Computed values

crystal & symmetry & functional & volume [Å³ per atom] \\
\hline
Zn2Si2AsP3 & C2 & r2SCAN & 19.5 \\